| Formula | Symmetry | Theory | N(E) within ~0.2 eV of E_F [states/eV per atom] |
|---|---|---|---|
| BaMg3 | Pmmm | MS-PBEl | 0.790 |